First-principles data

formula & symmetry & system & theory & remark & highest zone-center phonon [cm⁻¹] \\
\hline
SnGe$_{2}$C & R3m, rhombohedral & - & PET-OMAD-S (machine-learned potential) & without LO-TO splitting & 598 \\
CaLi$_{2}$Na$_{2}$P$_{2}$ & R$\bar{3}$m, rhombohedral & uniaxial strain ∥ [1$\bar{1}$00]: -2.4%, transverse dimensions constant & r2SCAN meta-GGA & without LO-TO splitting & 442 \\
Cd3Sn3S4Se2 & P3m1 & - & r2SCAN meta-GGA & without LO-TO splitting & 249 \\
Rb2Mg2PAs & P4mm & - & DFT (PBEsol) & without LO-TO splitting & 313 \\